{"formula": "adjacent Nb-on-W and C-on-S substitution pair in suspended monolayer 2H-WS2", "xc": "HSE06", "remark": "such sites, shapes and spins missed their lab check", "dNN(Nb–C), q = 0 [Å]": 2.13, "Bader charge of the Nb atom in charge state 0 [e]": 1.74, "dNN(C–W), q = 0 [Å]": 1.98, "Bader charge of the C atom in charge state 0 [e]": -1.03, "total magnetic moment (spin only) in charge state -1 [μB]": 0.0, "dNN(Nb–C), q = -1 [Å]": 2.05}